First-principles data

HSE06+D3 predicts that orthorhombic Dy3AlS6 [Cmc21, No. 36] has a cell volume per atom of 22 Å³ per atom. r2SCAN gives monoclinic Li2Pd3Pt [C2/m, No. 12] a cell volume per atom of 14 Å³ per atom. r²SCAN+U predicts that V25O32 [P1] has a cell volume per atom of 10 Å³ per atom. r2SCAN gives tetragonal LiAgO [I4/mmm, No. 139] a cell volume per atom of 13 Å³ per atom. r2SCAN gives trigonal PbCu2SiS4 [P3221, No. 154] a cell volume per atom of 20 Å³ per atom. r²SCAN+rVV10 gives Ag2HgGeTe2Se2 [C2] a cell volume per atom of 28 Å³ per atom. r²SCAN+rVV10 predicts that CuMnInSe3 [Cm] has a cell volume per atom of 24 Å³ per atom. r2SCAN gives tetragonal ZrCd [P4/nmm, No. 129] a cell volume per atom of 22 Å³ per atom.